First-principles data

Within DFT (PBEsol), NaBrF2 (P63/mmc) (at 4 GPa) (remark: doubtful) is found to have an average electronic part of the relative permittivity of 2.596 and a direction-averaged n(0) of 1.611.

tetragonal ordered Cs0.5Rb0.5CaAs0.5Sb0.5 (P4mm, no. 99) was studied in DFT-LDA, where its average electronic part of the relative permittivity equals 6.410, its direction-averaged n(0) equals 2.532, its refractive index difference n_e − n_o equals -0.104 and its min. optical phonon freq. at Γ (imag. as negative) equals 43.36 cm-1.

Within r2SCAN meta-GGA, orthorhombic Sc2Se2Te (Immm, no. 71) is found to have an average electronic part of the relative permittivity of 9.543 and a direction-averaged n(0) of 3.089.

Within r2SCAN meta-GGA, Li2BiSbSe4 (P2/m) (on the lattice of Li2BiSbS4) (remark: doubtful) is found to have an average electronic part of the relative permittivity of 12.62 and a direction-averaged n(0) of 3.553.